First-principles data

Calculations on Li2VTe2O9 (P-1) with r²SCAN+U yield a net magnetic moment μ of 0.00 μB per atom. With r²SCAN+rVV10, we obtain for Mn2Sb6Se11 (P-3m1, #164) a crystallographic density Dx of 5.54 g/cm3, a formation energy ΔEcp relative to the most competing phases of 37 meV/atom and a cohesive energy per atom of 3.20 eV per atom. Calculations on K4(SO4)Te (P3m1, #156) with r²SCAN+rVV10 yield a heat of formation of -1.80 eV per atom. With r2SCAN meta-GGA, we obtain for rubidium silver selenide (Rb5AgSe3) (P6_3/mmc, #194) a heat of formation of -1.08 eV per atom. With r²SCANh, we obtain for CsLu3O5 (Pnma) a heat of formation of -3.41 eV per atom. Calculations on LuNi2B2 (I4/mmm) with r2SCAN meta-GGA yield a heat of formation of -0.55 eV per atom. Calculations on LiBeSb (F-43m) with r2SCAN meta-GGA yield a crystallographic density Dx of 4.50 g/cm3, a formation energy ΔEcp relative to the most competing phases of -9 meV/atom and a cohesive energy per atom of 2.98 eV per atom. Calculations on sodium indium aluminum sulfide (NaInAl2S4) (P4/mcc, #124) with r2SCAN meta-GGA yield a mass fraction released as S in the first step of 5.0 %. With rev-vdW-DF2, we obtain for LiSbS2 (Cm, #8) a heat of formation of -0.72 eV per atom. Calculations on Tl2Te3 (dithallium tritelluride) (Immm, #71) with r²SCAN+rVV10 yield a net magnetic moment μ of 0.00 μB per atom. Calculations on sodium bismuth oxide (Na3BiO3) (R3m, #160) with DFT (PBE) yield a heat of formation of -1.33 eV per atom. Calculations on thallium manganese oxide (TlMnO2) (C2/m, #12) with a learned potential, on a structure that the potential relaxed and DFT didn't yield a MLIP-relaxed volume (no DFT relaxation) of 13.33 Å³/atom, a ΔEf with both energy and relaxation from an ML potential instead of DFT of -1.427 eV per atom and a ML-potential decomposition energy (negative if stable, structure relaxed by the potential and not by DFT) of 76 meV/atom.